## wurtzite-structure CdSe (P6₃mc) with an Al concentration of 1.1×10²¹ cm⁻³, i.e. 6.25% of the Cd replaced, periodically repeated neutral impurity, at the pure host's r2SCAN+rVV10 lattice constants, SOC not included
HSE06 on r2SCAN geometries results
remark: not checked against measurements; the Fermi level is uncertain
height of the Fermi level above the conduction band bottom: 1.558 eV

## GaP (F-43m) with Ge on 6.25% of the Ga sites (1.5×10²¹ cm⁻³), periodic array of neutral dopants, at the undoped r2SCAN lattice, no spin-orbit coupling
r2SCAN results
remark: not checked against measurements
EF relative to the CB edge (undoped host, rigid bands, equal number of added electrons): 0.309 eV
rigid-band DOS at EF of the host at the same n-type carrier concentration: 9.7e+21 per eV per cm³

## As-doped ZnO (P63mc, 1.39% of Zn sites substituted, 5.9×10²⁰ cm⁻³), periodic array of neutral dopants, undoped r2SCAN lattice, site symmetry m, no SOC
TASK on r2SCAN geometries results
remark: not checked against measurements; another form is close in energy, and other methods may prefer it
Fermi energy measured from the bottom of the conduction band in the dopant-free host with as many added electrons and a uniform neutralizing background: 0.793 eV

## monoclinic β-Ga2O3 (C2/m) with 4.17% of the Ga atoms replaced by Ta (1.6×10²¹ cm⁻³), periodic neutral impurity centers of C1h symmetry, 6 O in the first coordination shell, pristine r2SCAN lattice vectors, non-SOC calculation
LAK on r2SCAN geometries results
remark: not checked against measurements
Fermi energy measured from the bottom of the conduction band in the dopant-free host with as many added electrons and a uniform neutralizing background: 1.343 eV

## InSb (F-43m) with Se on 3.12% of the Sb sites (4.5×10²⁰ cm⁻³), periodic array of neutral dopants, at the undoped r2SCAN+rVV10 lattice, no spin-orbit coupling
TASK on r2SCAN geometries results
remark: not checked against measurements; the Fermi level is uncertain; the sampled k-points may miss some valleys
height of the Fermi level above the conduction band bottom: 1.061 eV

## rhombohedral InGaZnO4 (R3m) with Sc substituting for 11.1% of the Zn (1.4×10²¹ dopants per cm³), ordered uncharged dopants in a crystal with separate gallium and zinc layers, r2SCAN-optimized lattice of the undoped material, spin-orbit effects ignored
TASK on r2SCAN geometries results
remark: not checked against measurements
EF relative to the CB edge (undoped host, rigid bands, equal number of added electrons): 1.249 eV
rigid-band DOS at EF of the host at the same n-type carrier concentration: 2.1e+21 per eV per cm³

## Si-doped BAs (F-43m, 5.7×10²⁰ cm⁻³, 1.56% of B sites substituted), non-SOC calculation, ordered array of neutral impurities, host at its undoped r2SCAN lattice constants
TASK on r2SCAN geometries results
remark: not checked against measurements
height of the Fermi level above the conduction band bottom: 0.198 eV

## I-doped CdTe (F-43m, 9.0×10²⁰ cm⁻³, 6.25% of Te sites substituted), periodically repeated neutral impurity, at the pure host's r2SCAN+rVV10 lattice constants, SOC not included
LAK on r2SCAN geometries results
remark: not checked against measurements
EF relative to the CB edge (undoped host, rigid bands, equal number of added electrons): 1.097 eV
rigid-band DOS at EF of the host at the same n-type carrier concentration: 5e+21 per eV per cm³

## W-doped InGaZnO4 (R3m, 6.25% of Zn sites, 7.7×10²⁰ cm⁻³), Ga, Zn in separate layers, ordered array of neutral dopants, undoped-host r2SCAN cell, site point group 3m, SOC off
LAK on r2SCAN geometries results
remark: not checked against measurements
EF relative to the CB edge (undoped host, rigid bands, equal number of added electrons): 1.387 eV
rigid-band DOS at EF of the host at the same n-type carrier concentration: 2.2e+21 per eV per cm³

## S-doped BP (F-43m, 6.7×10²⁰ cm⁻³, 1.56% of P sites substituted), non-SOC calculation, ordered array of neutral impurities, host at its undoped r2SCAN lattice constants
TASK on r2SCAN geometries results
remark: not checked against measurements
Fermi energy measured from the bottom of the conduction band in the dopant-free host with as many added electrons and a uniform neutralizing background: 0.199 eV

## AlAs (F-43m) with S on 1.56% of the As sites (3.4×10²⁰ cm⁻³), periodic array of neutral dopants, at the undoped r2SCAN lattice, no spin-orbit coupling
HSE06 on r2SCAN geometries results
remark: not checked against measurements
height of the Fermi level above the conduction band bottom: 0.224 eV

## orthorhombic Pmc2₁ MgZnO2 with Ga at 1.3×10²¹ cm⁻³ on 6.25% of Zn sites, periodically doped ordered alloy, neutral impurities, r2SCAN cell parameters from before doping, excluding SOC
HSE06 on r2SCAN geometries results
remark: not checked against measurements
height of the Fermi level above the conduction band bottom: 1.138 eV

## rutile GeO2 (P42/mnm) with a 3.12% Cl fraction on the O sublattice (2.2×10²¹ cm⁻³), non-SOC calculation, ordered array of neutral impurities, host at its undoped r2SCAN lattice constants
LAK on r2SCAN geometries results
remark: not checked against measurements
Fermi energy measured from the bottom of the conduction band in the dopant-free host with as many added electrons and a uniform neutralizing background: 1.550 eV

## orthorhombic Pmc2₁ MgZnO2 with In at 2.6×10²¹ cm⁻³ on 12.5% of Mg sites, periodically doped ordered alloy, neutral impurities, r2SCAN cell parameters from before doping, excluding SOC
LAK on r2SCAN geometries results
remark: not checked against measurements
Fermi energy measured from the bottom of the conduction band in the dopant-free host with as many added electrons and a uniform neutralizing background: 1.561 eV

## cubic SrTiO3 (Pm-3m) with a 3.7% W fraction on the Ti sublattice (6.2×10²⁰ cm⁻³), non-SOC calculation, ordered array of neutral impurities, host at its undoped r2SCAN lattice constants
r2SCAN results
remark: not checked against measurements
height of the Fermi level above the conduction band bottom: 0.196 eV

## BP (space group F-43m) doped with S to 1.3×10²¹ cm⁻³ (3.12% substitution of P), non-SOC calculation, ordered array of neutral impurities, host at its undoped r2SCAN lattice constants
r2SCAN results
remark: not checked against measurements
height of the Fermi level above the conduction band bottom: 0.290 eV

## substitutionally Nb-doped MgZnO2 (Pmc21), Nb_Mg on 3.12% of the Mg sites, 6.6×10²⁰ cm⁻³, periodically doped ordered alloy, neutral impurities, r2SCAN cell parameters from before doping, excluding SOC
r2SCAN results
remark: not checked against measurements
Fermi energy measured from the bottom of the conduction band in the dopant-free host with as many added electrons and a uniform neutralizing background: 0.754 eV

## Br-doped ZnTe (F-43m, 2.8×10²⁰ cm⁻³, 1.56% of Te sites substituted), periodically repeated neutral impurity, at the pure host's r2SCAN+rVV10 lattice constants, SOC not included
TASK on r2SCAN geometries results
remark: not checked against measurements; the Fermi level is uncertain; the sampled k-points may miss some valleys
height of the Fermi level above the conduction band bottom: 0.508 eV

## α-Ga2O3 (R-3c) doped with Si on 1.56% of the Ga sites (6.5×10²⁰ cm⁻³), non-SOC calculation, ordered array of neutral impurities, host at its undoped r2SCAN lattice constants
r2SCAN results
remark: not checked against measurements
height of the Fermi level above the conduction band bottom: 0.882 eV

## Zn2SnO4 (P4122) with Hf on 3.12% of the Zn sites (7.7×10²⁰ cm⁻³), periodic array of neutral dopants, site beside 6 O, at the undoped r2SCAN lattice, no spin-orbit coupling
r2SCAN results
remark: not checked against measurements
Fermi energy measured from the bottom of the conduction band in the dopant-free host with as many added electrons and a uniform neutralizing background: 1.388 eV

## Pb-substituted In2O3 (Ia-3, 1.56% of In atoms replaced, dopant density 4.8×10²⁰ cm⁻³), periodically repeated neutral dopants, site with 6 O neighbors and point symmetry 2, r2SCAN lattice constants of the pristine host, no SOC
LAK on r2SCAN geometries results
remark: not checked against measurements; another form is close in energy, and other methods may prefer it; the Fermi level is uncertain
height of the Fermi level above the conduction band bottom: 0.666 eV

## crystalline Si3Ge (P-4m2) with 1.9×10²⁰ cm⁻³ of Te impurities at 0.521% Si-site occupancy, ordered alloy, neutral dopant supercell, mm2 site bonded to 2 Si and 2 Ge, cell not relaxed after doping (undoped r2SCAN lattice), no spin-orbit
LAK on r2SCAN geometries results
remark: not checked against measurements; another form is close in energy, and other methods may prefer it; the sampled k-points may miss some valleys
height of the Fermi level above the conduction band bottom: 0.196 eV

## rutile GeO2 (P42/mnm) with Sb on 2.08% of the Ge sites (7.5×10²⁰ cm⁻³), periodic array of neutral dopants, at the undoped r2SCAN lattice, no spin-orbit coupling
TASK on r2SCAN geometries results
remark: not checked against measurements
Fermi energy measured from the bottom of the conduction band in the dopant-free host with as many added electrons and a uniform neutralizing background: 0.836 eV

## orthorhombic Pmc2₁ MgZnO2 with Al at 1.3×10²¹ cm⁻³ on 6.25% of Zn sites, periodically doped ordered alloy, neutral impurities, r2SCAN cell parameters from before doping, excluding SOC
LAK on r2SCAN geometries results
remark: not checked against measurements
Fermi energy measured from the bottom of the conduction band in the dopant-free host with as many added electrons and a uniform neutralizing background: 1.086 eV